Calculations on a single Bi adatom at an A step (with a square microfacet) of Rh(111) with GGA-PBEsol yield a distance to the nearest Rh atom (at the step's foot) of 2.77 Å, a Bader charge (at the step's foot) of 0.48 e and a magnitude of its Hirshfeld spin moment (at the step's foot) of 0.00 μB.